We ran r2SCAN+rVV10 on a shorted capacitor of wurtzite Al0.67Sc0.33N (0001) on Ti-ended TiN(111) and under Al(111) (8 cation planes thick, ordered alloy with zigzag chains of the rarer cation, rock-salt TiN and fcc Al strained to fit the film, abrupt single-domain model) (remark: not checked against measurements; the bottom electrode is strained by up to 5.6%; an electrode reconstructed) and found that its shift in the average of the top and bottom electron barriers on switching the polarization from down to up is -0.62 eV, its [E(P↑) − E(P↓)]/A is -0.60 J m-2 and its top-electrode bias that makes the up and down polarization states degenerate, to first order is 0.27 V. When the etch step *Hf + *NH2 + HCl(g) → *Hf-Cl + NH3(g) (HCl turning NH2 into NH3) on aminated monoclinic HfO2 (001), bearing 3.8 bridging NH2 per nm² and 3.8 bridging OH per nm² (A = 1.06 nm² per surface cell) is calculated with HSE06-D3(BJ)//r2SCAN+rVV10 (remark: not checked against measurements; a better way to the gas may need less; the surface is metastable, as it has a lower form), the product desorption energy is 1.18 eV. We ran ωB97M-V//ωB97X-D3(BJ) on gaseous IrF3(OH) (name: trifluoro(hydroxo)iridium) (remark: not checked against measurements) and found that its electron affinity (vertical) is 3.56 eV, its adiabatic electron affinity is 3.92 eV and its negative-ion vertical detachment energy is 4.29 eV. When the reaction Mo(CH3C(CH2)(CH3)N)((CH3)3CN)Cl2* → Mo((CH3)3CN)Cl2* + CH3C(CH2)(CH3)N* on Mo(110) is calculated with r2SCAN+rVV10//rev-vdW-DF2 (remark: the same calculation in rev-vdW-DF2 missed its lab check; the barrier may be far too high, as the path may not begin at the reactant's lowest pose; further bonds break past the saddle), the forward activation barrier from the adsorbed reactant is 0.79 eV. When pyridine(ads) on the bare (111) facet of Ni (associative (non-dissociative) adsorption at 1.20 nm⁻²) is calculated with rev-vdW-DF2 (remark: the same calculation in r2SCAN+rVV10 missed its lab check), the adsorption energy E_ads (negative = exothermic) is -1.81 eV. When the reaction [C7H18NO2Si]* + Ru(tmm)(CO)3 → [C7H18NO2Si]Ru(tmm)(CO)2* + CO (Ru(tmm)(CO)3 = tricarbonyl(trimethylenemethane)ruthenium) at a full inhibitor layer of (3-aminopropyl)triethoxysilane (bound by APTES + H* → SiC7H18NO2* + C2H6O; 1.4 per nm²) on amorphous SiO2 with 4.1 OH/nm² (slab cell with a surface area of 1.45 nm²) is calculated with r2SCAN+rVV10 (remark: an unconfirmed saddle; one patch of a glass that a learned potential made; other bonds change too; the slab has a lower form), the Bader partial charge on the reacting N atom in the transition-state structure is -1.07 e, the Bader partial charge on the reacting Ru atom in the transition-state structure is 0.89 e and the Bader partial charge on the reacting C atom in the transition-state structure is 1.06 e. We ran ωB97M-V/SMD//B3LYP-D4 on the aqueous cleavage of the Si-Sn bond of SiH3-SnH3 (a cluster model of SiGeSn) by OH⁻ (3 further explicit waters, etchant at 1 mol/L, associative path) (remark: this method missed its lab check; a structure keeps a stray imaginary mode) and found that its relative free energy of the product complex (PC) at 25 °C, with the sum of the isolated reactants set to zero is -61.0 kJ mol⁻¹. When polar orthorhombic (Pca21) ZrO2 with La on 6.25% of the cation sites and compensating vacancies on 1.56% of the O sites ((001) film at +2% biaxial strain, one quasi-random Zr30La2O63 cell, single domain, axis 1 the long one and 3 along the polarization as counted from fluorite) is calculated with DFT (PBEsol) (remark: not checked against measurements), the second-order elastic constant C11 is 220 GPa, the second-order elastic constant C22 is 318 GPa, the second-order elastic constant C33 is 312 GPa, the second-order elastic constant C23 is 102 GPa, the second-order elastic constant C13 is 70 GPa and the second-order elastic constant C12 is 69 GPa. When an O atom (bonded to 1 In and 2 Ga; 1.59 Å from the defect) at interstitial H (charge +1; as a hydroxyl; nearest metals Ga at 2.5 Å, Ga at 2.6 Å, In at 2.7 Å, Ga at 2.7 Å and In at 2.9 Å) in non-crystalline In-Ga oxide of metal composition In:Ga = 1:2 is calculated with LAK on r2SCAN geometries (remark: such values missed their lab check; a learned potential made the glass; includes a lasting rearrangement of the glass), the NQCC C_Q for ¹⁷O is 3.97 MHz. We ran optB88-vdW//rev-vdW-DF2 on the reaction IrCl(CO)3(g) + 1/6 (CH3)2NNH2(g) → Ir(s) + 1/3 HCN(g) + 3 CO(g) + HCl(g) (remark: this method missed its lab check, putting depositions too far uphill) and found that its electronic energy change of the reaction, ΔE is 2.44 eV, its Gibbs reaction energy at 200 °C, all gases at 1 bar each is 0.10 eV, its Gibbs reaction energy at 300 °C, all gases at 1 bar each is -0.33 eV and its Gibbs reaction energy at 400 °C, all gases at 1 bar each is -0.76 eV. When Hf6PtAl2 intermetallic (space group No. 189) (after r2SCAN structural relaxation) is calculated with r2SCAN + Boltzmann transport with a constant mean free path (remark: this method missed its lab check; so anisotropic that a polycrystal's value can lie far from the mean), the ordinary R_H (B ∥ a, B → 0, 295 K) is -2.96 ×10⁻¹⁰ m³/C, the R_H (ordinary, B → 0, B ∥ c, T = 295 K, negative if electron-like) is 18.9 ×10⁻¹⁰ m³/C and the direction-averaged initial slope dρ_H/dB of the ordinary Hall resistivity at 295 K (negative if electron-like) is 4.34 ×10⁻¹⁰ m³/C. We ran DD-RSH-CAM on Ir on Ta's site in B-Ta2O5 (space group C2/c) and found that its d_NN(Ir–O) at q = 0 is 1.76 Å, its Δr(Ir) from the lattice site, q = 0 is 0.14 Å, its d_NN(Ir–O) at q = -1 is 1.89 Å, its Δr(Ir) from the lattice site, q = -1 is 0.18 Å, its d_NN(Ir–O) at q = -2 is 1.95 Å and its Δr(Ir) from the lattice site, q = -2 is 0.19 Å. When an F atom (bonded to C, and to Ru of the surface) of intact adsorbed CH3F on clean Ru(0001) surface (surface coverage 0.99 nm⁻²) is calculated with r2SCAN ΔSCF on r2SCAN+rVV10 geometries (remark: its lab check passed, but had no case like this), the binding energy of the F 1s photoemission line (zero at the Fermi level, calibrated using one measured line) is 686.39 eV. We ran RPBE on the OCH3 adsorption complex on clean Cu(111) (associative (non-dissociative) adsorption at 1.14 nm⁻²) (remark: the same calculation in r2SCAN+rVV10 missed its lab check) and found that its adsorption energy E_ads (negative = exothermic) is -1.94 eV. We ran DFT (r2SCAN) on W on In's site with added H near the interface of amorphous Al2O3 on amorphous In3GaZn2O8 (6.5 Å into the amorphous In3GaZn2O8 from interface 1) (remark: one site in one model; this method missed its lab check) and found that its O-H bond length, charge state +4 is 0.995 Å, its harmonic O–H stretching wavenumber in charge state +4 is 3117 cm⁻¹, its anharmonic ν̃(O–H) stretch, charge state +4 is 2725 cm⁻¹, its harmonic ω(O-D) at charge state +4 is 2269 cm⁻¹ and its anharmonic O-D stretching frequency, charge state +4 is 2067 cm⁻¹. When interstitial O in rutile SnO2 (space group P42/mnm) (charge +1, spin 1/2, about C1 symmetry, nucleus: Sn with 6 O at 2.04 to 2.09 Å, 3.41 Å from the atom with the most spin) is calculated with DD-PBE0 on HSE06 geometries, the site spin magnetisation (Voronoi-cell integration) is 0.000 electrons. We ran ωB97M-V/SMD//B3LYP-D4 on the second transition state in the aqueous cleavage of the Si-N bond of Si(OH)2-NH in the ring Si(OH)2NH(SiH2NH) (a cluster model of silicon nitride) by H3PO4 (3 further explicit waters, etchant at 1 mol/L, associative path; at this point: Si-N breaks) and found that its WBI(Si–N_leaving) is 0.18, its IAO charge on the central Si atom is 1.84 e and its leaving-nitrogen IAO charge is -1.00 e. We ran r2SCAN-D4//ωB97X-D3(BJ) on the gas-phase ion-pair formation e⁻ + ZnEt(SiMe3) → Zn(SiMe3)⁺ + C2H5⁻ + e⁻ (remark: not checked against measurements) and found that its reaction threshold energy from thermochemistry at 0 K is 8.95 eV. We ran a collision-limit estimate on r2SCAN-D4//PBE0-D3(BJ) on the gas-phase reaction Co(CF3)(CO)4 → Co(CO)4 + CF3 (remark: not checked against measurements) and found that its log10(k∞,max/s⁻¹) at 200 °C is -2.1, its log10(k∞,max/s⁻¹) at 300 °C is 1.8 and its log10(k∞,max/s⁻¹) at 400 °C is 4.5. We ran PBEsol + Boltzmann transport with a constant mean free path on yttrium nickel arsenide (Y2Ni12As7) (space group No. 174) (after r2SCAN structural relaxation) (remark: the same calculation in r2SCAN missed its lab check; so anisotropic that a polycrystal's value can lie far from the mean) and found that its ordinary R_H (B ∥ a, B → 0, 295 K) is 5.76 ×10⁻¹⁰ m³/C, its R_H (ordinary, B → 0, B ∥ c, T = 295 K, negative if electron-like) is 14.4 ×10⁻¹⁰ m³/C and its direction-averaged initial slope dρ_H/dB of the ordinary Hall resistivity at 295 K (negative if electron-like) is 8.65 ×10⁻¹⁰ m³/C. When SiH3OC(CH3)(CHC(CH3)(O)) adsorbed on Sc/Si-terminated ScSi(010) (axes c < a < b) is calculated with r2SCAN+rVV10//rev-vdW-DF2 (remark: the same calculation in rev-vdW-DF2 missed its lab check on binding energies; the program warned about an electronic state; a lower, chelated state may have been missed), the harmonic Gibbs free energy of adsorption at 10 Pa and 200 °C is -2.15 eV, the harmonic Gibbs free energy of adsorption at 10 Pa and 300 °C is -1.82 eV and the harmonic Gibbs free energy of adsorption at 10 Pa and 400 °C is -1.50 eV. We ran transition-state theory on r2SCAN+rVV10 on the reaction Co(CO)3(NO) → Co(CO)2(NO)* + CO on a-Si3N4 surface bearing 4.3 NH2 groups and 4.3 NH groups per nm² (lateral cell area 1.16 nm², under 10 Pa of gas) (remark: not checked against measurements; its edge-sharing tetrahedra may be unusually reactive; one patch of a glass that a learned potential made; the slab has a lower form) and found that its Arrhenius desorption energy E_des of the gaseous product, T = 250 °C is 0.14 eV, its log10(A_des / s⁻¹) for the gaseous product at 250 °C is 13.9 and its log10 k in s⁻¹ for the product desorption step at 250 °C is 12.6. When Sn(iPr)(NMe2)3 adsorbed on hydroxylated α-Al2O3(0001), with 15.3 bridging OH per nm² (associative (non-dissociative) adsorption at 0.73 nm⁻²) is calculated with r2SCAN+rVV10 (remark: not checked against measurements), the adsorption energy E_ads (negative = exothermic) is -1.12 eV. When an isolated pair of neutral Pd and Tl atoms (lowest electronic state found, relative to the separate atoms) is calculated with scalar-relativistic MP2 (remark: not checked against measurements; lacks spin-orbit coupling, which matters here), the two-body interaction energy at 1.1 Å separation is 200.4 eV, the two-body interaction energy at 1.2 Å separation is 130.7 eV, the two-body interaction energy at 1.3 Å separation is 85.73 eV, the two-body interaction energy at 1.4 Å separation is 55.34 eV, the two-body interaction energy at 1.5 Å separation is 34.82 eV and the two-body interaction energy at 1.6 Å separation is 21.36 eV. We ran ωB97X-D3(BJ) on the product complex for the gas-phase ligand-exchange reaction ZrF4 + Si2H6 → ZrHF3 + SiH3SiH2F (S = 0) and found that its entropy difference ΔS vs. free reactants (298 K, 1 bar) is -134.3 J/(mol K) and its net Hirshfeld charge on the first reactant moiety is -0.10 e. We ran B2GP-PLYP-D3(BJ)//ωB97X-D3(BJ) on gaseous GaClBr (name: bromochlorogallium) (remark: not checked against measurements) and found that its first vertical ionization energy is 9.03 eV, its adiabatic ionisation potential (AIP) is 7.94 eV, its electron affinity (vertical) is 2.39 eV, its adiabatic electron affinity is 3.05 eV and its negative-ion vertical detachment energy is 3.60 eV. When gaseous In(NMe3)⁻ (triplet, anion of: (trimethylamine)indium) is calculated with PBE0-D3(BJ)//ωB97X-D3(BJ) (remark: the singlet is spin-contaminated, so the true gap is probably about twice this; more diffuse functions might bind the anion more; the ion is at best metastable), the triplet-to-singlet electronic energy change is 0.14 eV. When antipolar Pbca-ZrO2 with 6.25% of the host cations replaced by silicon (Zr30Si2O64 SQS supercell, one configuration, matched to the polar phase's (001) plane at +1% biaxial strain, own lowest-energy orientation) is calculated with r2SCAN+rVV10 (remark: not checked against measurements), the ΔE relative to the m-phase film is 70.8 meV per formula unit. When the gas-phase dissociative ionization e⁻ + BH(NEt2) → B(NEt2)⁺ + H + 2 e⁻ is calculated with B2GP-PLYP-D3(BJ)//ωB97X-D3(BJ) (remark: not checked against measurements), the reaction threshold energy from thermochemistry at 0 K is 10.87 eV. We ran HSE06 ΔSCF on r2SCAN+rVV10 geometries on a Mo atom (in Cl2MoO; bonded to O and 2 Cl, and to Si of the surface) of reacted MoOCl4 (split into Cl2MoO (on Si) and 2 × Cl (on Si)) on adsorbate-free Si(100) with buckled Si-Si dimers in a p(2×2) arrangement (surface coverage 0.85 nm⁻²) (remark: not checked against measurements; other products may be lower; less sure, as electrons probably drifted into a level that the hole pulls down; less sure for a transition metal in a compound) and found that its Mo 3d5/2 binding energy shift vs. gaseous MoOCl4 (reference Mo bonded to O and 4 Cl) is -6.11 eV. When the removal of one surface atom as In(g) on bare InP(110) following fluorine adsorption, 10.9 × 10¹⁴ cm⁻² F added (A = 1.47 nm² per surface cell) is calculated with r2SCAN+rVV10 (remark: not checked against measurements; a rebuilt layer, which a real surface needn't reach; an upper bound), the removal energy at the easiest site found, with any ligands taken from the surface is 5.19 eV. When Te on O's site in β-Ga2O3 (space group C2/m) (on the O site with 3 Ga neighbours at a mean 1.91 Å, net spin 1 μB at charge +1 and 0 μB at charge 0) is calculated with DD-r2SCAN (remark: one charge is never the lowest (negative U); such barriers missed their lab check, and real ones can be far lower), the electron capture barrier E_b (classical, CCD, initial charge state q = +1) is 0.64 eV and the Marcus electron-capture barrier, q = +1 is 0.69 eV.